Simulation summary

Compound, Symmetry, System, Functional, Computed energy gap [eV]
NaCl-type NpSb, -, -, HISS, 0.00
L12 TiIr3, Pm-3m, "(111) surface, 11.1 Å film", HSE06, 0.00